Calculated properties

Ge-I, S-vacancy complex, at the measured lattice, charge +1, spin 1/2, about Cs symmetry, nucleus: Ge with 3 Ge at 2.46 to 2.48 Å, with the most spin by HSE06 hybrid DFT (remark: probably depends on the cell's size; sensitive to the k-mesh) -> net spin within the atom's Voronoi cell 0.332 electrons, atomic s spin population ρs (PAW sphere) 0.050 electrons, atomic p spin population ρp (PAW sphere) 0.146 electrons, Nd↑ − Nd↓ in the atom's PAW sphere -0.001 electrons
diamond cubic Si (Fd-3m), complex of Se at a substitutional site and Te at a substitutional site, charge +1, spin 1/2, about C3v symmetry, nucleus: Si with 3 Si at 2.33 to 2.34 Å and 1 Se at 2.41 Å, with the most spin, mean of 3 alike by r2SCAN on HSE06 geometries (remark: probably depends on the cell's size; sensitive to the k-mesh) -> net spin within the atom's Voronoi cell 0.099 electrons
monoclinic HfO2 (P2_1/c), complex of a Ca-for-Hf substitution and a Sn-for-Hf substitution, charge -1, spin 1/2, about C1 symmetry, nucleus: Hf with 7 O at 2.03 to 2.28 Å, 3.84 Å from the atom with the most spin by PBEsol on HSE06 geometries (remark: this charge is never the stable one) -> net spin within the atom's Voronoi cell 0.002 electrons
hexagonal La2O3 (P-3m1), complex of a N-for-O substitution and an Y-for-La substitution, charge 0, spin 1/2, on the O site with 6 La at a mean 2.73 Å, about Cs symmetry, nucleus: Y with 6 O at 2.24 to 2.73 Å and 1 N at 2.69 Å, part of the defect, 2.69 Å from the atom with the most spin by DD-PBE0 on HSE06 geometries -> net spin within the atom's Voronoi cell -0.002 electrons
4H-SiC (P6_3mc), complex of a Mg-for-Si substitution and a P-for-C substitution, 4H polytype, charge +1, spin 1, on the quasi-cubic site of C and the quasi-cubic site of Si, about Cs symmetry, nucleus: P with 3 Si at 2.14 to 2.16 Å and 1 Mg at 2.36 Å, part of the defect, 3.19 Å from the atom with the most spin by PBEsol on HSE06 geometries -> net spin within the atom's Voronoi cell 0.097 electrons
alpha-quartz SiO2 (P3_221), complex of a Hf-for-Si substitution and a N-for-O substitution, charge +2, spin 1/2, about C1 symmetry, nucleus: Si with 4 O at 1.58 to 1.74 Å, 2.74 Å from the atom with the most spin by DD-PBE0 on HSE06 geometries -> net spin within the atom's Voronoi cell 0.002 electrons
m-ZrO2, complex of a Hf-for-Zr substitution and a N-for-O substitution, charge 0, spin 1/2, on the O site with 3 Zr at a mean 2.09 Å, about C1 symmetry, nucleus: Hf with 6 O at 2.04 to 2.24 Å and 1 N at 2.11 Å, part of the defect, 2.11 Å from the atom with the most spin by PBEsol on HSE06 geometries (remark: this charge is never the stable one) -> net spin within the atom's Voronoi cell -0.002 electrons
rutile SnO2 (P42/mnm), Zn on Sn's site next to Zn on Sn's site, charge -3, spin 1/2, about Cs symmetry, nucleus: Sn with 6 O at 2.02 to 2.09 Å, 4.84 Å from the atom with the most spin, mean of 2 alike by HSE06 hybrid DFT -> net spin within the atom's Voronoi cell 0.000 electrons